Within rev-vdW-DF2, AlCl3 adsorbed on bare Al(111) (coverage 0.91 per nm², intact) is found to have a shortest bond from adsorbate Al to surface Al of 2.60 Å.
Al(CH3CH(CH2)CH3)3 adsorbed on Al-terminated RuAl(100) precovered with 14.9 Al per nm² (1.61 nm² cell) was studied in rev-vdW-DF2 (remark: an adsorbed state may be short-lived; the layer is metastable), where its shortest bond from adsorbate Al to surface Al equals 2.92 Å, its Al-C bond length within the adsorbate equals 2.02 Å and its longest C-C bond length within the adsorbate equals 1.54 Å.